First-principles data

Crystal, System, Functional, Remark, Result
otherwise bare Si(001)-2×1, "band of the antisymmetric Si-H stretch of SiH2 bonded to two Si (one mode per cell) at the reacting site before the step SiH2* → Si* + H2(g) (bridging the two atoms of one dimer (Si and Si)), 2.4 nm² cell", PBEsol, not checked against measurements, "infrared intensity (per cell, field normal to the surface) 0.0 km/mol"
β-Si3N4(0001) with 6.0 NH2 and 6.0 NH per nm², "band of the rock of NH2 bonded to N (mixed with the bend of NH bonded to Mo and N; one mode per cell) at the reacting site after the step N-MoF5* + N2H4 → N-MoF4(NHNH2)* + HF (earlier: MoF6 binds at N-H and loses F as HF; one surface proton had also moved), 1.5 nm² cell", PBEsol, not checked against measurements; the product may have lower forms, "infrared intensity (per cell, field normal to the surface) 7.5 km/mol"
"hydroxylated α-cristobalite SiO2(101) (single silanols, 4.9 OH/nm²)", "band of the torsion of OH bonded to Hf (one mode per cell) at the reacting site before the step Hf-O-H* + HfCl4 → Hf-O-HfCl3* + HCl (earlier: HfCl4 binds at O-H and loses Cl as HCl, then H2O replaces the grafted group's Cl with OH, releasing HCl (three times)), 1.6 nm² cell", PBEsol, "not checked against measurements; less sure, as it couples to atoms that were held; rough, from few k-points", "infrared intensity (per cell, summed over both in-plane directions) 9.0 km/mol"